Calculated properties

trigonal RaSr2Se3 (space group P-3m1, #164), under biaxial strain of +2% in the (11-20) plane, other dimensions fixed; DFT (r2SCAN); calculated band gap Eg: 2.6 eV
orthorhombic TaPtAl (space group Imma, #74); DFT (PBEsol); wavenumber of the lowest-lying optical phonon at the Brillouin zone centre (negative if imaginary): 57.28 cm⁻¹